1. GaAl3Sb3As in Pmm2: HSE06 Vickers hardness (empirical estimate) 5.347 GPa, longitudinal speed of sound in a polycrystal 4.889 km/s, transverse speed of sound in a polycrystal 2.824 km/s, elastic Debye temperature 308.8 K
2. HgHf2Ti in P4/mmm: r²SCAN volume 20.3 Å³/atom